DFT results

Formula; Space group; Functional; Volume per atom [Å³/atom]
CsThS2F; P21/m; r²SCAN; 31.8
NiV2S4; C2/m; SevenNet-l3i5 (machine-learned potential); 14.8
Au3Ag2Sn3; P63/mcm; r²SCAN; 21.6
Pd₆SnSr₂; C2/m; PET-OMat-S (machine-learned potential); 20.7